Calculated properties

Zr₃Rh₂CuAl₃ (P-62m, No. 189) by DFT-r2SCAN -> zirconium 4d density of states at the Fermi energy per eV per zirconium atom 0.42, rhodium 4d density of states at the Fermi energy per eV per rhodium atom 0.30, copper 3d density of states at the Fermi energy per eV per copper atom 0.047, aluminum 3p density of states at the Fermi energy per eV per aluminum atom 0.16
Co₂Pt (I4₁/amd, No. 141) by DFT-r2SCAN -> cobalt 3d density of states at the Fermi energy per eV per cobalt atom 0.92, platinum 5d density of states at the Fermi energy per eV per platinum atom 0.35
Mg₁₂Zn₂In₅ (C2/m, No. 12) by DFT-r2SCAN -> zinc 3d density of states at the Fermi energy per eV per zinc atom 0.007, indium 5s density of states at the Fermi energy per eV per indium atom 0.11, indium 5p density of states at the Fermi energy per eV per indium atom 0.49
Mg₂Rh₃Al₉ (C2/c, No. 15) by DFT-r2SCAN -> rhodium 4d density of states at the Fermi energy per eV per rhodium atom 0.29, aluminum 3p density of states at the Fermi energy per eV per aluminum atom 0.30
Np₂Co₂In (P4/mbm, No. 127) by DFT-r2SCAN -> neptunium 6d density of states at the Fermi energy per eV per neptunium atom 0.36, neptunium 5f density of states at the Fermi energy per eV per neptunium atom 1.13, cobalt 3d density of states at the Fermi energy per eV per cobalt atom 0.69, indium 5s density of states at the Fermi energy per eV per indium atom 0.020, indium 5p density of states at the Fermi energy per eV per indium atom 0.33
ZrCoB₄ (Pbam, No. 55) by DFT-r2SCAN -> zirconium 4d density of states at the Fermi energy per eV per zirconium atom 0.40, cobalt 3d density of states at the Fermi energy per eV per cobalt atom 0.94, boron 2p density of states at the Fermi energy per eV per boron atom 0.11
Zr₆GaP₂ (P-62m, No. 189) by DFT-r2SCAN -> zirconium 4d density of states at the Fermi energy per eV per zirconium atom 0.34, gallium 4s density of states at the Fermi energy per eV per gallium atom 0.005, gallium 4p density of states at the Fermi energy per eV per gallium atom 0.050, phosphorus 3p density of states at the Fermi energy per eV per phosphorus atom 0.033
HgTl₂Pb₂ (I4/mmm, No. 139) by DFT-r2SCAN -> mercury 5d density of states at the Fermi energy per eV per mercury atom 0.009, thallium 6s density of states at the Fermi energy per eV per thallium atom 0.061, thallium 6p density of states at the Fermi energy per eV per thallium atom 0.44, lead 6s density of states at the Fermi energy per eV per lead atom 0.065, lead 6p density of states at the Fermi energy per eV per lead atom 0.31
V₄Fe₃Ru (P4/mmm, No. 123) by DFT-r2SCAN -> vanadium 3d density of states at the Fermi energy per eV per vanadium atom 1.14, iron 3d density of states at the Fermi energy per eV per iron atom 0.50, ruthenium 4d density of states at the Fermi energy per eV per ruthenium atom 0.33
MgMnRu₂C (P4/mmm, No. 123) by DFT-r2SCAN -> manganese 3d density of states at the Fermi energy per eV per manganese atom 0.44, ruthenium 4d density of states at the Fermi energy per eV per ruthenium atom 1.08, carbon 2p density of states at the Fermi energy per eV per carbon atom 0.10
BaInGa (P-6m2) by DFT-r2SCAN -> barium 5d density of states at the Fermi energy per eV per barium atom 0.53, indium 5s density of states at the Fermi energy per eV per indium atom 0.006, indium 5p density of states at the Fermi energy per eV per indium atom 0.45, gallium 4s density of states at the Fermi energy per eV per gallium atom 0.006, gallium 4p density of states at the Fermi energy per eV per gallium atom 0.54
Y₂CoRhGa (Imm2, No. 44) by DFT-r2SCAN -> yttrium 4d density of states at the Fermi energy per eV per yttrium atom 0.49, cobalt 3d density of states at the Fermi energy per eV per cobalt atom 0.53, rhodium 4d density of states at the Fermi energy per eV per rhodium atom 0.34, gallium 4s density of states at the Fermi energy per eV per gallium atom 0.026, gallium 4p density of states at the Fermi energy per eV per gallium atom 0.58
V₆CoNi (Pm-3, No. 200) by DFT-r2SCAN -> vanadium 3d density of states at the Fermi energy per eV per vanadium atom 0.94, cobalt 3d density of states at the Fermi energy per eV per cobalt atom 0.70, nickel 3d density of states at the Fermi energy per eV per nickel atom 1.03
YPdIn (Pnma, No. 62) by DFT-r2SCAN -> yttrium 4d density of states at the Fermi energy per eV per yttrium atom 0.63, palladium 4d density of states at the Fermi energy per eV per palladium atom 0.15, indium 5s density of states at the Fermi energy per eV per indium atom 0.040, indium 5p density of states at the Fermi energy per eV per indium atom 0.50
Sr₆AlSb₂ (P-62m, No. 189) by r²SCAN+rVV10 -> strontium 4d density of states at the Fermi energy per eV per strontium atom 0.34, aluminum 3p density of states at the Fermi energy per eV per aluminum atom 0.094, antimony 5s density of states at the Fermi energy per eV per antimony atom 0.002, antimony 5p density of states at the Fermi energy per eV per antimony atom 0.056
Ti₄NbIn₅ (P4/mmm, No. 123) by DFT-r2SCAN -> titanium 3d density of states at the Fermi energy per eV per titanium atom 0.97, niobium 4d density of states at the Fermi energy per eV per niobium atom 0.50, indium 5s density of states at the Fermi energy per eV per indium atom 0.007, indium 5p density of states at the Fermi energy per eV per indium atom 0.11
In₈Se (I4/mmm, No. 139) by DFT-r2SCAN -> indium 5s density of states at the Fermi energy per eV per indium atom 0.11, indium 5p density of states at the Fermi energy per eV per indium atom 0.34, selenium 4p density of states at the Fermi energy per eV per selenium atom 0.34
Pd2Zn3Al2 (C2/m) by DFT-r2SCAN -> palladium 4d density of states at the Fermi energy per eV per palladium atom 0.11, zinc 3d density of states at the Fermi energy per eV per zinc atom 0.004, aluminum 3p density of states at the Fermi energy per eV per aluminum atom 0.21
Ca₂Pd₅Au₄ (Fmmm, No. 69) by DFT-r2SCAN -> calcium 3d density of states at the Fermi energy per eV per calcium atom 0.15, palladium 4d density of states at the Fermi energy per eV per palladium atom 0.47, gold 5d density of states at the Fermi energy per eV per gold atom 0.11
BaIrIn₆ (P4/mmm, No. 123) by DFT-r2SCAN -> barium 5d density of states at the Fermi energy per eV per barium atom 0.40, iridium 5d density of states at the Fermi energy per eV per iridium atom 0.36, indium 5s density of states at the Fermi energy per eV per indium atom 0.037, indium 5p density of states at the Fermi energy per eV per indium atom 0.28
SrCaN (C2/m) by r²SCAN+rVV10 -> strontium 4d density of states at the Fermi energy per eV per strontium atom 0.31, calcium 3d density of states at the Fermi energy per eV per calcium atom 0.14, nitrogen 2p density of states at the Fermi energy per eV per nitrogen atom 0.10
Y3PtIn5 (P-62m) by DFT-r2SCAN -> yttrium 4d density of states at the Fermi energy per eV per yttrium atom 0.49, platinum 5d density of states at the Fermi energy per eV per platinum atom 0.073, indium 5s density of states at the Fermi energy per eV per indium atom 0.016, indium 5p density of states at the Fermi energy per eV per indium atom 0.13
ThMn₂Si₂ (I4/mmm, No. 139) by DFT-r2SCAN -> thorium 6d density of states at the Fermi energy per eV per thorium atom 0.43, thorium 5f density of states at the Fermi energy per eV per thorium atom 0.14, manganese 3d density of states at the Fermi energy per eV per manganese atom 0.44, silicon 3p density of states at the Fermi energy per eV per silicon atom 0.096
ScRu₂Ge (P4/mmm, No. 123) by DFT-r2SCAN -> scandium 3d density of states at the Fermi energy per eV per scandium atom 0.22, ruthenium 4d density of states at the Fermi energy per eV per ruthenium atom 0.60, germanium 4s density of states at the Fermi energy per eV per germanium atom 0.024, germanium 4p density of states at the Fermi energy per eV per germanium atom 0.16
SrAl2Ge2 (I4/mmm) by DFT-r2SCAN -> strontium 4d density of states at the Fermi energy per eV per strontium atom 0.11, aluminum 3p density of states at the Fermi energy per eV per aluminum atom 0.036, germanium 4s density of states at the Fermi energy per eV per germanium atom 0.015, germanium 4p density of states at the Fermi energy per eV per germanium atom 0.13
LaPdScTe₃ (P2₁/m, No. 11) by r²SCAN+rVV10 -> lanthanum 5d density of states at the Fermi energy per eV per lanthanum atom 0.066, lanthanum 4f density of states at the Fermi energy per eV per lanthanum atom 0.013, palladium 4d density of states at the Fermi energy per eV per palladium atom 0.062, scandium 3d density of states at the Fermi energy per eV per scandium atom 0.080, tellurium 5s density of states at the Fermi energy per eV per tellurium atom 0.001, tellurium 5p density of states at the Fermi energy per eV per tellurium atom 0.030
Sr2Ir3Sb4 (Fmmm) by DFT-r2SCAN -> strontium 4d density of states at the Fermi energy per eV per strontium atom 0.33, iridium 5d density of states at the Fermi energy per eV per iridium atom 0.80, antimony 5s density of states at the Fermi energy per eV per antimony atom 0.028, antimony 5p density of states at the Fermi energy per eV per antimony atom 0.39
La2Ni3PdSi4 (P-4m2) by DFT-r2SCAN -> lanthanum 5d density of states at the Fermi energy per eV per lanthanum atom 0.73, lanthanum 4f density of states at the Fermi energy per eV per lanthanum atom 0.080, nickel 3d density of states at the Fermi energy per eV per nickel atom 0.56, palladium 4d density of states at the Fermi energy per eV per palladium atom 0.39, silicon 3p density of states at the Fermi energy per eV per silicon atom 0.43
NaHgIn (P-6m2, No. 187) by DFT-r2SCAN -> mercury 5d density of states at the Fermi energy per eV per mercury atom 0.015, indium 5s density of states at the Fermi energy per eV per indium atom 0.066, indium 5p density of states at the Fermi energy per eV per indium atom 0.62
Sc₄Hf₃TiN₈ (R-3m, No. 166) by DFT-r2SCAN -> scandium 3d density of states at the Fermi energy per eV per scandium atom 0.29, hafnium 5d density of states at the Fermi energy per eV per hafnium atom 0.35, titanium 3d density of states at the Fermi energy per eV per titanium atom 1.16, nitrogen 2p density of states at the Fermi energy per eV per nitrogen atom 0.084
La₂CoZnN (P4/mmm, No. 123) by DFT-r2SCAN -> lanthanum 5d density of states at the Fermi energy per eV per lanthanum atom 0.56, lanthanum 4f density of states at the Fermi energy per eV per lanthanum atom 0.090, cobalt 3d density of states at the Fermi energy per eV per cobalt atom 0.56, zinc 3d density of states at the Fermi energy per eV per zinc atom 0.011, nitrogen 2p density of states at the Fermi energy per eV per nitrogen atom 0.060
ScRuH (Pmma) by DFT-r2SCAN -> scandium 3d density of states at the Fermi energy per eV per scandium atom 0.10, ruthenium 4d density of states at the Fermi energy per eV per ruthenium atom 0.29, hydrogen 1s density of states at the Fermi energy per eV per hydrogen atom 0.011